First-principles data

We ran DFT (PBEsol) on a (0 0 1) slab of FeF₂ (P4₂/mnm, tetragonal) (5.6 Å film) (remark: not the ground state) and found that its surface energy σ is 0.46 J/m^2. When a (112̄0) slab of CaCu₂ZrSn₂ (R3m, rhombohedral) (4.5 Å film) is calculated with MACE-MPA-0 (machine-learned potential), the surface energy σ is 1.01 J/m^2. We ran DFT (PBE) on a (1 1 0) slab of c-BN (5.1 Å film) and found that its surface energy σ is 2.67 J/m^2. In experiments on Cd (phase not stated), the mean surface energy is 0.67 J/m² (573 K). When the (0001) surface of hcp Cd (P63/mmc) (16.9 Å film) is calculated with DFT (PBE) (remark: doubtful: it includes the strain energy of another functional's geometry), the surface energy σ is 0.21 J/m^2. We ran DFT (PBE) on the (110) surface of NbW2CrP2 (P4mm) (4.5 Å film) (remark: doubtful) and found that its surface energy σ is 1.70 J/m^2. When a (112̄0) slab of MnZnS₂ (P3m1, trigonal) (7.7 Å film) is calculated with DFT-LDA (remark: not the ground state; doubtful: it includes the strain energy of another functional's geometry), the surface energy σ is 0.61 J/m^2. When the (11-20) surface of CdSnS3 (R-3) (6.6 Å film) is calculated with MACE-MPA-0 (machine-learned potential), the surface energy σ is 0.20 J/m^2. Experimentally, Sn (I41/amd) has a mean surface energy of 0.68 J/m² (polycrystal). We ran RPBE on a (1 1 0) slab of β-Sn (I4₁/amd, tetragonal) (12.4 Å film) (remark: doubtful: it includes the strain energy of another functional's geometry) and found that its surface energy σ is 0.34 J/m^2. When a (112̄0) slab of InGaAsSb (P3m1, trigonal) (6.5 Å film) is calculated with DFT (PBEsol), the surface energy σ is 0.50 J/m^2. When the (100) surface of GaAl6 (C2/m) (14.1 Å film) is calculated with DFT-LDA (remark: doubtful: it includes the strain energy of another functional's geometry), the surface energy σ is 1.05 J/m^2. When a (101̄0) slab of In₆PSb₅ (P3̄m1, trigonal) (3.7 Å film) is calculated with r2SCAN meta-GGA (remark: doubtful: it includes the strain energy of another functional's geometry), the surface energy σ is 0.44 J/m^2. When a (0 1 0) slab of ordered Zr₀.₅Ti₀.₅O₂ (P2₁/m, monoclinic) (7.7 Å film) is calculated with DFT (PBEsol), the surface energy σ is 0.51 J/m^2. We ran TPSS on a (0001) slab of alpha-quartz GeO₂ (9.5 Å film) (remark: doubtful: it includes the strain energy of another functional's geometry) and found that its surface energy σ is 0.67 J/m^2. When a (112̄0) slab of BiPd (P6₃/mmc, hexagonal) (10.7 Å film) is calculated with PET-MAD-S 1.6 (machine-learned potential), the surface energy σ is 0.79 J/m^2. When a (1 0 0) slab of Mn₂AlB₂ MAB phase (Cmmm, orthorhombic) (7.2 Å film) is calculated with SevenNet-l3i5 (machine-learned potential), the surface energy σ is 2.79 J/m^2. We ran DFT (PBEsol) on the (11-20) surface of CrPtTe2 (P-3m1) (8.4 Å film) and found that its surface energy σ is 0.55 J/m^2. We ran DFT-LDA on the (10-10) surface of TiMoN2 (P-3m1) (7.4 Å film) (remark: doubtful: it includes the strain energy of another functional's geometry) and found that its surface energy σ is 2.57 J/m^2. When a (0 1 0) slab of In₂GaP₃ (Imm2, orthorhombic) (12.1 Å film) is calculated with rSCAN (remark: doubtful: it includes the strain energy of another functional's geometry), the surface energy σ is 0.76 J/m^2. We ran r2SCAN meta-GGA on the (100) surface of PdNiGeSi (Pmn21) (6.8 Å film) (remark: doubtful: it includes the strain energy of another functional's geometry) and found that its surface energy σ is 1.52 J/m^2. We ran MACE-MPA-0 (machine-learned potential) on a (1 1 0) slab of NbVO₄ (I4₁md, tetragonal) (9.4 Å film) and found that its surface energy σ is 0.90 J/m^2. We ran PET-OMat-S (machine-learned potential) on a (1 0 0) slab of GeSiN₂O (P2₁, monoclinic) (19.3 Å film) and found that its surface energy σ is 1.67 J/m^2. We ran DFT (PBE) on a (101̄0) slab of wurtzite GaN (5.6 Å film) and found that its surface energy σ is 1.40 J/m^2. We ran PET-OMat-S (machine-learned potential) on the (110) surface of InAlSb2 (I-42d) (6.7 Å film) and found that its surface energy σ is 0.45 J/m^2. We ran PBEsol+D3(BJ) on a (0 0 1) slab of CaBi₂ (Cmcm, orthorhombic) (6.8 Å film) (remark: doubtful: it includes the strain energy of another functional's geometry) and found that its surface energy σ is 1.09 J/m^2.